Computed values

r2SCAN+U gives ZnVO3 (space group P-1) (remark: without LO-TO splitting) a highest zone-center phonon frequency of 736 cm-1.